First-principles data

At the rMS-RPBEl level, a zirconium dopant on a gallium site (Zr_{Ga}) in zinc-blende GaP (F-43m, no. 216) (1 out of 16) shows a net spin magnetic moment per cell of 1 Bohr magnetons and a maximum local spin moment of 0.494 Bohr magnetons.

At the HSEsol level, Ti3CrCN3 (R3m) shows a maximum local spin moment of 2.430 Bohr magnetons.

According to DFT (r2SCAN), the (100) face of tetragonal La2Cr2CSi2 (I4/mmm, no. 139) (9.9 Å thin film) (remark: doubtful) has a maximum local spin moment of 2.095 Bohr magnetons.

At the DFT-PBEsol level, neutral antisite tin on the selenium sublattice (Sn_{Se}) (site 1 of 2) in orthorhombic Tl2Cu2SnSe4 (Fmm2, no. 42) (36-atom host supercell, chemical potentials taken from the elemental phases) shows an energy of formation of 1.3 eV.

According to DFT (LDA), a boron dopant on a nitrogen site (B_{N}) (site 3 of 5) in trigonal Ti4Mo4C3N5 (P3m1, no. 156) (with 20% boron) has a density of states N(E) averaged over approximately EF ± 0.4 eV of 0.595 states/eV per atom.

At the r²SCAN+D3(BJ) level, Al substituting for Ge in YPdZnGe2 (I-4m2) (1 in 10) shows an energy of substitution of -0.1 eV.

At the LDA (VWN) level, the (110) surface of TaPd (P4/mmm) (3.9 Å film) shows a density of states N(E) averaged over approximately EF ± 0.2 eV of 1.058 states/eV per atom.

At the DFT (LDA) level, tetragonal CsKNa2Mg4Bi4 (I4mm, no. 107) (remark: doubtful: it includes the strain energy of another functional's geometry) shows an E_mix (ref. KNaMg2Bi2 and CsNaMg2Bi2, both P4mm) of 9.619 meV/atom.

At the DFT (r2SCAN) level, the neutral oxygen self-interstitial (O_{i}) in cubic Ba2ScFeO6 (Fm-3m, no. 225) (calculated in a cell of 40 atoms) (remark: not the ground state) shows a net spin magnetic moment per cell of 12 Bohr magnetons and a maximum local spin moment of 2.420 Bohr magnetons.

According to DFT (r2SCAN), Ga substituting for In in Hf10In3Sb3 (P-62m) (1 in 6) has a density of states N(E) averaged over approximately EF ± 0.4 eV of 0.565 states/eV per atom.

At the DFT (r2SCAN) level, a vanadium dopant on a molybdenum site in trigonal Ta5Mo (P-3m1, no. 164) (1 out of 6) shows an energy of substitution of 0.6 eV.

At the optPBE-vdW level, the (010) face of orthorhombic CsKPt2O4 (Amm2, no. 38) (12.7 Å thin film) shows a workfunction of 3.7 eV.

According to DFT (r2SCAN), an aluminum dopant on a germanium site (Al_{Ge}) in skutterudite SrPt4Ge12 (1 out of 24) has an energy of substitution of 0.0 eV.

According to DFT-PBEsol, the (001) face of tetragonal AuCuIn (I4/mmm, no. 139) (13.6 Å thin film) has a workfunction of 4.3 eV.

According to DFT (r2SCAN), FeSi4As3P (P1) has a mean atomic volume of 17 A^3/atom.

According to vdW-DF, the (110) face of cubic Rb2AgRhCl6 (Fm-3m, no. 225) (10.5 Å thin film) has an ionization potential (IP) of 5.8 eV.